Simulation summary

1. monoclinic ScOF (P21/c): DFT-HSE06 calculated energy gap 6.40 eV
2. lithium holmium bismuth sulfide Li3HoBi2S6 (C2/m, #12): DFT-HSE06 (remark: 4f levels left out) calculated energy gap 2.59 eV